Within r2SCAN+rVV10, C₉H₁₀ClN₃O₅Ru in P1̄, #2 is found to have an EFG tensor eigenvalue V_zz for Ru of 7.71 ×10²¹ V/m², a η_Q(Ru) of 0.73, an unsigned quadrupole coupling constant (QCC) of Ru of 85.7 MHz, a highest nuclear quadrupole resonance frequency of ruthenium of 23.7 MHz, an EFG tensor eigenvalue V_zz for Cl of 14.0 ×10²¹ V/m² and a η_Q(Cl) of 0.05.

Within r2SCAN+rVV10, AgAuAl₂Te₄ in I4̄, #82 is found to have a rate of change of the band gap with pressure of 81.3 meV/GPa, a theoretical bandgap volume deformation potential α_V of -4.42 eV, a theoretical a_V (lowest direct gap) of -4.42 eV and a B of 54.4 GPa.

Within r2SCAN+rVV10, LaYSb in I4/mmm, #139 is found to have a nearest-neighbour Y–Sb distance of 3.09 Å and a nearest-neighbour La–La distance of 3.15 Å.

Within DFT (r2SCAN), Sc₂Rh₅In in Pbam, #55 is found to have an occupation n_3d per Sc atom of 1.8, a barycentre of the filled part of the Sc 3d band referenced to the Fermi energy of -2.35 eV, an occupation n_4d per Rh atom of 8.3, a barycentre of the filled part of the Rh 4d band referenced to the Fermi energy of -2.29 eV, an occupation n_5s per In atom of 1.1 and a barycentre of the filled part of the In 5s band referenced to the Fermi energy of -6.44 eV.

CaLa2Ni8Pt in R-3m was studied in DFT (r2SCAN), where its unsigned quadrupole coupling constant (QCC) of La equals 12.4 MHz and its highest nuclear quadrupole resonance frequency of lanthanum equals 2.65 MHz.

Ti₂MnRu in P4/mmm, #123 was studied in DFT (r2SCAN), where its theoretical E_g equals 0.00 eV.

Within DFT (r2SCAN), calcium ferrite-type MgAl2O4 in Pnma is found to have an effective mass of electrons of 0.40 m_e.

Within r2SCAN+rVV10, MgCdSe₂ in Cm, #8 is found to have an elastic modulus c11 of 75.0 GPa, an elastic modulus c12 of 39.4 GPa, an elastic modulus c13 of 42.0 GPa, an elastic modulus c22 of 73.8 GPa, an elastic modulus c23 of 43.1 GPa and an elastic modulus c33 of 70.5 GPa.

Ag₃ZrBr₂Cl₆ in C2/m, #12 was studied in r2SCAN+rVV10, where its nearest-neighbour Zr–Cl distance equals 2.46 Å and its nearest-neighbour Ag–Br distance equals 2.64 Å.

Within r2SCAN+rVV10, C₄H₁₄F₆N₂O₆P₂U₂ in P2₁/c, #14 is found to have a 300 K effective density of valence-band states N_V of 7.9e+20 per cm³, a spacing between the uppermost valence band and the next one of like spin of 0.00 eV and an energy separation between the spin-up and spin-down valence-band maxima of 2.79 eV.

Sm₂Pd₂In in P4/mbm, #127 was studied in DFT (r2SCAN), where its hyperbolic window width equals 0.00 eV and its avg. Im ε_inter for λ from 800 to 2500 nm equals 41.

Within DFT (r2SCAN), Ca₂Ni₃Ge in P6₃/mmc, #194 is found to have an avg. Bader vol. (Ca) of 12.7 Å3, an avg. Bader vol. (Ni) of 16.8 Å3 and an avg. Bader vol. (Ge) of 19.7 Å3.

Mg₂AgAu₂ in C2/m, #12 was studied in DFT (r2SCAN), where its unscreened free-carrier plasma energy ħω_p equals 7.68 eV, its minimum Drude plasma frequency over polarization directions equals 7.04 eV, its LSPR quality factor −ε′/ε″ (λ = 633 nm) equals 1.1, its fraction of incident sunlight absorbed by an opaque specimen equals 21 %, its luminous transmittance T_lum for a 10 nm thin film equals 32 % and its hyperbolic window width equals 0.00 eV.

Within DFT (r2SCAN), LiLaAmSbO6 in P-1 is found to have an occupation n_5d per La atom of 1.1, an occupied La 5d band centre relative to the VBM of -3.99 eV, an occupation n_4f per La atom of 0.2, an occupied La 4f band centre relative to the VBM of -3.11 eV, an occupation n_6d per Am atom of 1.1 and an occupied Am 6d band centre relative to the VBM of -4.09 eV.

In₂PaNbO₈ in Cmmm, #65 was studied in hybrid DFT (HSE06), where its theoretical minimum vertical gap between the valence and conduction bands equals 4.20 eV, its theoretical fundamental gap including spin–orbit effects equals 4.07 eV and its theoretical minimum direct band gap with spin-orbit coupling equals 4.07 eV.

eta-carbide-type Zr₄Pt₂O was studied in DFT (r2SCAN), where its D(E_F) equals 0.81 per eV per atom.